Calculated properties

When an O atom (bonded to 2 In and 1 Ga; 1.76 Å from the defect) at an O vacancy holding two H (charge +2; as one H on metal and a hydroxyl; the missing O was bonded to 3 In and 1 Ga; nearest metals In at 2.0 Å, In at 2.2 Å, Ga at 2.4 Å, In at 2.8 Å and In at 3.8 Å) in amorphous In-Ga oxide (In:Ga = 1:1) is calculated with HSE06 on r2SCAN geometries (remark: such values missed their lab check; a learned potential made the glass), the nuclear quadrupole coupling constant C_Q of ¹⁷O is 5.06 MHz.